{"compound": "layered hexagonal AlN co-doped with 4.17 cat% Zn and 4.17 cat% Si, held flat", "system": "stress-free, one quasi-random Al44Zn2Si2N48 cell", "method": "HSE06 on r2SCAN+rVV10 geometries", "remark": "not checked against measurements", "valence band offset relative to the wurtzite phase (anion-aligned) [eV]": 0.85, "CBM relative to wurtzite CBM (aligned at the anions) [eV]": 0.22}
{"compound": "clean MgO(100) surface", "system": "etch step CF3I(g) → CF3 (on 2 Mg and 1 O) + I (on 2 Mg) (CF3I breaking its C-I bond), 1.41 nm² cell", "method": "HSE06-D3(BJ)//r2SCAN+rVV10", "remark": "not checked against measurements", "E_ads of the reactant (negative if bound) [eV]": -0.55, "energy change on forming the product from the separated reactants [eV]": -1.86}